Calculated properties

At the DFT-HSE06 level, NaCl-type magnesium selenide (temperature: 300) shows a HSE06 lattice thermal conductivity κ_lat in the c direction at 300 K from the phonon Boltzmann equation of 9.49 W m⁻¹ K⁻¹.